First-principles data

HSE06+D3(BJ) gives the P_O defect in O1-NiO₂ (P3̄m1) (1 in 18) a calculated widest gap near the Fermi level of 0.572 eV, a calculated gap between filled and empty levels of 0.000 eV, a net spin moment of the cell of 1 μB and a largest spin moment on one atom of 0.628 μB.
revPBE0 gives the neutral v_P defect (site 2 of 2) in monoclinic Al₃N₂P (Cm) (36-atom cell) a calculated widest gap near the Fermi level of 1.589 eV, a calculated gap between filled and empty levels of 1.589 eV, a net spin moment of the cell of 1 μB and a largest spin moment on one atom of 0.085 μB.
HSE06+D3(BJ) predicts that the neutral Pb_La defect in trigonal La₂PbI₂ (P3̄m1) (35-atom cell) has a calculated widest gap near the Fermi level of 0.504 eV and a calculated gap between filled and empty levels of 0.000 eV.
HSE06 hybrid DFT gives the Sr_Gd defect in A-Gd₂O₃ (1 in 12) a calculated widest gap near the Fermi level of 5.092 eV, a calculated gap between filled and empty levels of 0.000 eV, a net spin moment of the cell of 76 μB and a largest spin moment on one atom of 6.918 μB. In experiments on undoped Gd2O3 (Ia-3), the band gap is 5.3 eV (approximate).